{"compound": "SnPtMgLi", "space_group": "F-43m, No. 216", "method": "PBEsol", "bulk elastic modulus [GPa]": 98}
{"compound": "In2Sc2YN5", "space_group": "Immm, No. 71", "method": "r2SCAN", "static k value": 47.7}